First-principles data

| formula | space group | functional | result |
|---|---|---|---|
| Pd$_2$Ta$_3$HfSi$_4$ | Cm | PBEsol | average DOS within approximately ±0.4 eV of the Fermi level 0.322 states/eV per atom; G$_{VRH}$ 115.3 GPa; isotropic Young's modulus in the Voigt–Reuss–Hill (VRH) scheme 292.3 GPa; max. Γ phonon freq. (computed cell) 507.7 cm⁻¹; mixing energy relative to Hf$_2$PdSi$_2$ and Ta$_2$PdSi$_2$ in the Immm structure -10.07 meV per atom; Poisson's ratio (Hill) 0.268 |
| ordered Nb$_2$Te$_{0.5}$S$_{0.5}$ | Imma | rev-vdW-DF2 | average DOS within approximately ±0.4 eV of the Fermi level 0.629 states/eV per atom |
| NbSi$_5$C$_6$ | P3m1 | r²SCAN | average DOS within approximately ±0.4 eV of the Fermi level 0.181 states/eV per atom |
| Ru$_2$SrGe$_2$ | I4/mmm | AM05 | average DOS within approximately ±0.4 eV of the Fermi level 0.522 states/eV per atom |